Crystal; System; Theory; Remark; Result
interfacial Si dangling bond with two Si and one Ge neighbours at HfO2/SiO2 on Si0.5Ge0.5(001) coherently strained to Si; interface 4: lower (001) face of Si0.5Ge0.5 abutting SiO2, 0.6 Å into Si0.5Ge0.5; HSE06 hybrid DFT; "one site in one model; this method failed its lab check on Si and SiC"; "Franck–Condon (vertical) charge transition level, 0 → -1, above the Si0.5Ge0.5 valence band edge 0.65 eV; ionic relaxation energy in charge state -1 after a vertical transition from charge state 0 0.35 eV; Franck–Condon (vertical) charge transition level, -1 → 0, above the Si0.5Ge0.5 valence band edge -0.14 eV; ionic relaxation energy in charge state 0 after a vertical transition from charge state -1 0.43 eV; mass-weighted distortion ΔQ (0/-1) 3.1 amu^½ Å"
Ge•(Si₂Ge) dangling bond near the relaxed Si0.5Ge0.5(001)/SiO2 boundary; at a depth of 1.4 Å in the Si0.5Ge0.5 from interface 1; HSE06 hybrid DFT; "one site in one model; this method failed its lab check on Si and SiC"; "Franck–Condon (vertical) charge transition level, +1 → 0, above the Si0.5Ge0.5 valence band edge 0.31 eV; ionic relaxation energy in charge state 0 after a vertical transition from charge state +1 0.28 eV; Franck–Condon (vertical) charge transition level, 0 → +1, above the Si0.5Ge0.5 valence band edge -0.31 eV; ionic relaxation energy in charge state +1 after a vertical transition from charge state 0 0.34 eV; mass-weighted distortion ΔQ (+1/0) 4.1 amu^½ Å"
missing silicon atom near the interface of pseudomorphic Si0.5Ge0.5 on Si(001); depth 0.7 Å in Si (interface 1), 1 Ge + 3 Si coordination; HSE06 hybrid DFT; "one site in one model; one charge is only metastable; this method missed its lab check"; "Franck–Condon (vertical) charge transition level, +2 → +1, above the Si0.5Ge0.5 valence band edge -0.29 eV; ionic relaxation energy in charge state +1 after a vertical transition from charge state +2 0.11 eV; mass-weighted distortion ΔQ (+2/+1) 3.1 amu^½ Å"